At the rev-vdW-DF2 level, an ordered monolayer of the thiol C11H24OS (R-SH → RS* + ½ H2, R = 11-hydroxyundecyl) on bare NiAl(110) (remark: not checked against measurements; a small difference, which magnifies errors) shows an incremental reaction energy per added molecule (3.46 → 4.33 nm⁻², negative if exothermic) of -2.3 eV.